Calculated properties

With DFT-r2SCAN, we obtain for MnFe$_3$P$_4$ [#6] an elastic tensor component C$_{44}$ of 148 GPa, an elastic tensor component C$_{55}$ of 151 GPa, an elastic tensor component C$_{66}$ of 151 GPa, an elastic tensor component C$_{15}$ of 4.5 GPa, an elastic tensor component C$_{25}$ of 4.2 GPa and an elastic tensor component C$_{35}$ of 7.6 GPa.
Calculations on C$_{18}$H$_{20}$CoN$_4$O$_6$ [#2] with r2SCAN+rVV10 yield an elastic tensor component C$_{45}$ of -2.2 GPa, an elastic tensor component C$_{46}$ of -1.0 GPa and an elastic tensor component C$_{56}$ of 2.6 GPa.
Calculations on CsSb$_2$F$_{11}$ [#14] with DFT-r2SCAN yield an elastic tensor component C$_{44}$ of 2.8 GPa, an elastic tensor component C$_{55}$ of 5.7 GPa, an elastic tensor component C$_{66}$ of 8.8 GPa, an elastic tensor component C$_{15}$ of 0.4 GPa, an elastic tensor component C$_{25}$ of -0.7 GPa and an elastic tensor component C$_{35}$ of 1.2 GPa.
With r2SCAN+rVV10, we obtain for C$_{20}$H$_{28}$S$_4$ [#2] an elastic tensor component C$_{11}$ of 21.2 GPa, an elastic tensor component C$_{12}$ of 6.6 GPa, an elastic tensor component C$_{13}$ of 9.9 GPa, an elastic tensor component C$_{22}$ of 17.6 GPa, an elastic tensor component C$_{23}$ of 6.4 GPa and an elastic tensor component C$_{33}$ of 18.1 GPa.
With DFT-r2SCAN, we obtain for Y$_2$IrGa [#11] an elastic tensor component C$_{46}$ of 3.8 GPa.
Calculations on Ca3Si2N2 [P21/m] with DFT-r2SCAN yield an elastic tensor component C$_{46}$ of -4.6 GPa.
Calculations on LiOH·H$_2$O [#12] with r2SCAN+rVV10 yield an elastic tensor component C$_{44}$ of 19.1 GPa, an elastic tensor component C$_{55}$ of 22.7 GPa, an elastic tensor component C$_{66}$ of 18.6 GPa, an elastic tensor component C$_{15}$ of 14.9 GPa, an elastic tensor component C$_{25}$ of 7.6 GPa and an elastic tensor component C$_{35}$ of -0.1 GPa.
Calculations on NiRhAs$_6$ [#12] with DFT-r2SCAN yield an elastic tensor component C$_{11}$ of 202 GPa, an elastic tensor component C$_{12}$ of 61.2 GPa, an elastic tensor component C$_{13}$ of 75.2 GPa, an elastic tensor component C$_{22}$ of 214 GPa, an elastic tensor component C$_{23}$ of 67.2 GPa and an elastic tensor component C$_{33}$ of 203 GPa.
Calculations on SrCaAuZn [#38] with DFT-r2SCAN yield an elastic tensor component C$_{11}$ of 62.3 GPa, an elastic tensor component C$_{12}$ of 30.9 GPa, an elastic tensor component C$_{13}$ of 26.5 GPa, an elastic tensor component C$_{22}$ of 49.0 GPa, an elastic tensor component C$_{23}$ of 28.1 GPa and an elastic tensor component C$_{33}$ of 46.7 GPa.
With DFT-r2SCAN, we obtain for Y$_2$Ag$_7$Al$_3$ [#10] an elastic tensor component C$_{46}$ of 0.1 GPa.
With r2SCAN+U, we obtain for ZnNiAs$_2$O$_7$ [#14] an elastic tensor component C$_{46}$ of -13.1 GPa.
Calculations on C$_9$H$_7$N$_5$ [#2] with r2SCAN+rVV10 yield an elastic tensor component C$_{45}$ of 2.5 GPa, an elastic tensor component C$_{46}$ of 1.1 GPa and an elastic tensor component C$_{56}$ of -1.7 GPa.
Calculations on Co4Rh [I4/m] with DFT-r2SCAN yield an elastic tensor component C$_{16}$ of 53.2 GPa.
Calculations on Sc$_2$TiB$_6$ [#191] with DFT-r2SCAN yield an elastic tensor component C$_{11}$ of 564 GPa, an elastic tensor component C$_{12}$ of 45.2 GPa, an elastic tensor component C$_{13}$ of 79.1 GPa, an elastic tensor component C$_{33}$ of 407 GPa and an elastic tensor component C$_{44}$ of 214 GPa.
Calculations on Y$_6$Si$_2$PTe$_3$ [#12] with r2SCAN+rVV10 yield an elastic tensor component C$_{44}$ of 71.5 GPa, an elastic tensor component C$_{55}$ of 42.2 GPa, an elastic tensor component C$_{66}$ of 36.2 GPa, an elastic tensor component C$_{15}$ of 16.2 GPa, an elastic tensor component C$_{25}$ of -8.7 GPa and an elastic tensor component C$_{35}$ of -7.0 GPa.
With DFT-r2SCAN, we obtain for Zn$_2$Ga$_3$Sn [#63] (remark: elastically unstable) an elastic tensor component C$_{11}$ of 75.7 GPa, an elastic tensor component C$_{12}$ of 51.3 GPa, an elastic tensor component C$_{13}$ of 56.2 GPa, an elastic tensor component C$_{22}$ of 74.6 GPa, an elastic tensor component C$_{23}$ of 58.5 GPa and an elastic tensor component C$_{33}$ of 65.0 GPa.
With DFT-r2SCAN, we obtain for Y$_4$RhGa$_{12}$ [#229] an elastic tensor component C$_{11}$ of 165 GPa, an elastic tensor component C$_{12}$ of 50.9 GPa and an elastic tensor component C$_{44}$ of 59.1 GPa.
With DFT-r2SCAN, we obtain for Sr2CuIn3 [Cm] an elastic tensor component C$_{11}$ of 66.3 GPa, an elastic tensor component C$_{12}$ of 28.6 GPa, an elastic tensor component C$_{13}$ of 22.4 GPa, an elastic tensor component C$_{22}$ of 84.0 GPa, an elastic tensor component C$_{23}$ of 32.1 GPa and an elastic tensor component C$_{33}$ of 71.5 GPa.
With r2SCAN+U, we obtain for Ca$_2$CoSi$_2$O$_7$ [#113] an elastic tensor component C$_{11}$ of 148 GPa, an elastic tensor component C$_{12}$ of 95.9 GPa, an elastic tensor component C$_{13}$ of 56.9 GPa, an elastic tensor component C$_{33}$ of 159 GPa, an elastic tensor component C$_{44}$ of 23.7 GPa and an elastic tensor component C$_{66}$ of 55.5 GPa.
With DFT-r2SCAN, we obtain for La$_2$Pt$_3$AuGe$_4$ [#115] an elastic tensor component C$_{11}$ of 200 GPa, an elastic tensor component C$_{12}$ of 72.8 GPa, an elastic tensor component C$_{13}$ of 108 GPa, an elastic tensor component C$_{33}$ of 189 GPa, an elastic tensor component C$_{44}$ of 51.6 GPa and an elastic tensor component C$_{66}$ of 28.9 GPa.
With DFT-r2SCAN, we obtain for V$_6$InGa [#200] an elastic tensor component C$_{11}$ of 216 GPa, an elastic tensor component C$_{12}$ of 74.3 GPa and an elastic tensor component C$_{44}$ of 55.4 GPa.
Calculations on TaCuSn2 [P4/nmm] with DFT-r2SCAN yield an elastic tensor component C$_{11}$ of 191 GPa, an elastic tensor component C$_{12}$ of 109 GPa, an elastic tensor component C$_{13}$ of 91.1 GPa, an elastic tensor component C$_{33}$ of 174 GPa and an elastic tensor component C$_{66}$ of 79.4 GPa.
Calculations on Y5Mg4Hf [P4/mmm] with DFT-r2SCAN yield an elastic tensor component C$_{11}$ of 75.7 GPa, an elastic tensor component C$_{12}$ of 26.8 GPa, an elastic tensor component C$_{13}$ of 41.6 GPa, an elastic tensor component C$_{33}$ of 53.9 GPa, an elastic tensor component C$_{44}$ of 50.8 GPa and an elastic tensor component C$_{66}$ of 35.0 GPa.
Calculations on MgPd$_5$Se [#123] with DFT-r2SCAN yield an elastic tensor component C$_{11}$ of 193 GPa, an elastic tensor component C$_{12}$ of 113 GPa, an elastic tensor component C$_{13}$ of 118 GPa, an elastic tensor component C$_{33}$ of 180 GPa, an elastic tensor component C$_{44}$ of 60.7 GPa and an elastic tensor component C$_{66}$ of 65.1 GPa.